crystal, symmetry, functional, mean Bader charge (La) [e], mean Bader charge (Te) [e]
rock-salt lanthanum monotelluride, Fm-3m, r2SCAN+rVV10, 1.49, -1.49